First-principles data

Calculations on the band of the antisymmetric C-H stretch of CH3 bonded to N (2 modes per cell) at the reacting site after the step O-HfCl3* + Me2NNH2 → O-HfCl2(NHNMe2)* + HCl (earlier: HfCl4 binds at O-H and loses Cl as HCl) on α-cristobalite SiO2(101) slab bearing 4.9 single silanols (≡Si-OH) per square nanometer of surface (cell area 1.6 nm²) with GGA-PBEsol (remark: the product may have lower forms) yield a mean bond distance of the stretching bonds of 1.100 Å.